First-principles data

Task: estimate the GW (G₀W₀@r²SCAN) result for SrIrF6 (R-3).
Answer: theoretical minimum direct energy gap 3.15 eV, Z_VBM 0.68 and Z(CBM) 0.67